| Crystal | Space group | Case | Functional | Remark | Result |
|---|---|---|---|---|---|
| TiPtSSe3 | P3m1 | - | r2SCAN+rVV10 | doubtful | DOS near EF (about ±0.2 eV) 0.199 states/eV per atom |
| TiO2 | Pnma | +3% biaxial strain in the (010) plane | Buckingham (force field) | doubtful: it relaxed to a cell whose proportions differ from the given one's by over 8% | total energy per atom referenced to zero strain 20.83 meV per atom; average in-plane normal stress (+ tensile, − compressive) 6.049 GPa |